ordered In0.75Ga0.25Te (space group P3m1); MACE-MPA-0+D3(BJ) (machine-learned potential); G_H: 12.20 GPa; Young's modulus E in the Hill approximation: 30.99 GPa; C11: 52.16 GPa; C12: 20.45 GPa; C13: 9.18 GPa; C33: 31.23 GPa